DFT results

Crystal, Space group, Method, Formation energy [eV/atom]
VCrZnO4, "Imma, #74", r2SCAN+U, -2.29
AlBaGeH, "P3m1, #156", r²SCAN, -0.64
ScCu2LaO2Se2, "P4mm, #99", r²SCAN, -2.08
IrCaNaH6, "F-43m, #216", r²SCAN, -0.65
RuCuF6, "P-1, #2", r²SCAN, -1.94
SnCdCu2Te3S, "Cm, #8", r2SCAN+rVV10, -0.29
calcium tantalum oxynitride (CaTaO2N), "Pmc21, #26", r²SCAN, -2.67
Cr4InS8, "F-43m, #216", r²SCAN, -0.93
BaCu4TiO17P4, "P4212, #90", r²SCAN, -2.20
Zr4ON3, "Cmmm, #65", r²SCAN, -2.11
Chevrel-phase Mo6AgSe8, -, r²SCAN, -0.56
Na5CuO2S, P4/mmm, r²SCAN, -1.27